DFT results

| formula | symmetry | case | theory | remark | result |
|---|---|---|---|---|---|
| Ba₂In₃Ga₄Sn | P4̄m2 | neutral indium-on-gallium antisite defect (In_Ga) (site 3 of 3), supercell size: 30 atoms | HSE06 | - | density of states N(E) averaged over approximately E_F ± 0.4 eV 0.288 states/eV per atom |
| Hf₂RuZn | P4/mmm | neutral vacancy on the hafnium sublattice (V_Hf), supercell size: 32 atoms | GAM | - | density of states N(E) averaged over approximately E_F ± 0.4 eV 0.514 states/eV per atom |
| Mg2Sc3Ag | P4/mmm | - | r2SCAN+rVV10 | - | density of states N(E) averaged over approximately E_F ± 0.4 eV 0.919 states/eV per atom |
| MgScAu2 | Fm-3m | neutral Mg vacancy, 64-atom cell | r²SCAN | - | density of states N(E) averaged over approximately E_F ± 0.4 eV 0.505 states/eV per atom |
| cubic Nb₃Sn | - | - | LDA | - | density of states N(E) averaged over approximately E_F ± 0.4 eV 1.202 states/eV per atom |
| Ca₂Rh₃Al | R3̄m | - | HSE06 | - | density of states N(E) averaged over approximately E_F ± 0.4 eV 0.388 states/eV per atom |
| Ba₂AgIn₃Sn₄ | C222 | gallium dopant on a tin site (Ga_Sn) (site 1 of 3), substituted fraction x = 1/12 | MS1 | - | density of states N(E) averaged over approximately E_F ± 0.4 eV 0.332 states/eV per atom |
| Pd8AuSn2 | Immm | - | rev-vdW-DF2 | - | density of states N(E) averaged over approximately E_F ± 0.4 eV 0.478 states/eV per atom |
| Ta₅NbC₆ | P3̄m1 | neutral tantalum-on-niobium antisite defect (Ta_Nb), supercell size: 48 atoms | PBEsol | - | density of states N(E) averaged over approximately E_F ± 0.4 eV 0.297 states/eV per atom |
| Ca₅Bi₃O₁₂ | P6̄2m | - | WC | - | density of states N(E) averaged over approximately E_F ± 0.4 eV 0.153 states/eV per atom |
| V2MoRu | P4/mmm | Ir substituting for Ru, 1 in 8 | HSE06 | - | density of states N(E) averaged over approximately E_F ± 0.4 eV 0.444 states/eV per atom |
| SrRhGa₃ | I4mm | - | LDA | - | density of states N(E) averaged over approximately E_F ± 0.4 eV 0.507 states/eV per atom |
| Ta₂WSe₂Te₄ | P3m1 | neutral vacancy on the tantalum sublattice (V_Ta) (site 1 of 2), supercell size: 36 atoms | HSE06 | doubtful: the cells may differ in a second way, such as a distortion that only some of them made, so their differences needn't come from the stated change | density of states N(E) averaged over approximately E_F ± 0.4 eV 0.296 states/eV per atom |
| SrCu₂Al₃ | Cmcm | neutral vacancy on the copper sublattice (V_Cu), supercell size: 24 atoms | HSE06 | - | density of states N(E) averaged over approximately E_F ± 0.4 eV 0.239 states/eV per atom |
| Nb₄AgAu₁₁ | Cm | widely separated impurity pair | MS-B86bl | - | density of states N(E) averaged over approximately E_F ± 0.4 eV 0.542 states/eV per atom |
| CoAl₂ | P4/mmm | neutral interstitial aluminum (Alᵢ), supercell size: 24 atoms | PBEsol | - | density of states N(E) averaged over approximately E_F ± 0.4 eV 0.509 states/eV per atom |
| TaV2W2Si10 | I4/mmm | - | rev-vdW-DF2 | - | density of states N(E) averaged over approximately E_F ± 0.4 eV 0.286 states/eV per atom |
| SrCu2O3 | Cmmm | Cl substituting for O (6-fold site), 1 in 18 | HSE06 | - | density of states N(E) averaged over approximately E_F ± 0.4 eV 0.251 states/eV per atom |
| Fe4Rh4Ni5 | P-1 | neutral Rh vacancy, 26-atom cell | MS-PBEl | - | density of states N(E) averaged over approximately E_F ± 0.4 eV 0.829 states/eV per atom; spin polarization around the Fermi energy -25.26 %; net magnetic moment of the simulation cell (spin only) 35.6 μ_B; maximum local spin moment 3.105 μ_B |
| TiIrPt₂ | P4/mmm | neutral titanium-on-platinum antisite defect (Ti_Pt), supercell size: 32 atoms | HSE06 | - | density of states N(E) averaged over approximately E_F ± 0.4 eV 0.370 states/eV per atom |
| Co₅PdNi₆ | Cmmm | - | r²SCAN | - | density of states N(E) averaged over approximately E_F ± 0.4 eV 0.874 states/eV per atom; spin polarization around the Fermi energy -69.66 %; maximum local spin moment 2.076 μ_B |
| NbRhPtPd | I4̄m2 | iridium dopant on a rhodium site (Ir_Rh), 20% Ir substitution | r2SCAN+SOC | - | density of states N(E) averaged over approximately E_F ± 0.4 eV 0.629 states/eV per atom |
| Zr₄Co₇Ge₃Si₃ | R3m | - | AM05 | - | density of states N(E) averaged over approximately E_F ± 0.4 eV 0.530 states/eV per atom |
| TiRh₄Zn₂Ga | P4/mmm | - | r²SCAN | - | density of states N(E) averaged over approximately E_F ± 0.4 eV 0.239 states/eV per atom |
| NbMoCr₂C₂ | P4mm | neutral vacancy on the chromium sublattice (V_Cr) (site 2 of 2), supercell size: 24 atoms | SCAN+rVV10 | - | density of states N(E) averaged over approximately E_F ± 0.4 eV 0.557 states/eV per atom |
| MgHf₂Pd₉ | P4/mmm | - | PBEsol | - | density of states N(E) averaged over approximately E_F ± 0.4 eV 0.548 states/eV per atom |
| Sn2Si5C | Pm | - | MVS | - | density of states N(E) averaged over approximately E_F ± 0.4 eV 0.176 states/eV per atom |
| V₃MnIr₄ | Cmmm | cobalt dopant on an iridium site (Co_Ir) (site 2 of 2), substituted fraction x = 1/16 | PBEsol | doubtful | density of states N(E) averaged over approximately E_F ± 0.4 eV 0.904 states/eV per atom; spin polarization around the Fermi energy -0.17 %; net magnetic moment of the simulation cell (spin only) 2.216 μ_B; maximum local spin moment 1.779 μ_B |
| Co₆SiGe₂ | P6̄2m | arsenic dopant on a germanium site (As_Ge), substituted fraction x = 1/6 | r²SCAN | - | density of states N(E) averaged over approximately E_F ± 0.4 eV 0.845 states/eV per atom; spin polarization around the Fermi energy -69.99 %; net magnetic moment of the simulation cell (spin only) 21.15 μ_B; maximum local spin moment 1.356 μ_B |
| Ge₃Te₄ | R3̄m | tin dopant on a germanium site (Sn_Ge) (site 1 of 2), substituted fraction x = 1/12 | LDA | - | density of states N(E) averaged over approximately E_F ± 0.4 eV 0.538 states/eV per atom |
| Sc₃Ag₄Ge₂ | P31m | neutral nitrogen interstitial defect (Nᵢ), supercell size: 27 atoms | r2SCAN+SOC | - | density of states N(E) averaged over approximately E_F ± 0.4 eV 0.431 states/eV per atom |
| Cu₃Si₂ | R3̄m | neutral silicon-on-copper antisite defect (Si_Cu) (next to 6 Cu and 6 Si), supercell size: 35 atoms | r2SCAN+D4 | - | density of states N(E) averaged over approximately E_F ± 0.4 eV 0.255 states/eV per atom |